{"compound": "tetragonal Rh2As", "space_group": "P4/nmm, no. 129", "method": "r2SCAN", "magnetic moment [μB per atom]": 0.00}
{"compound": "orthorhombic InVO3", "space_group": "Pnma, no. 62", "method": "r2SCAN+U", "remark": "the magnetic order is undecided", "magnetic moment [μB per atom]": 0.00}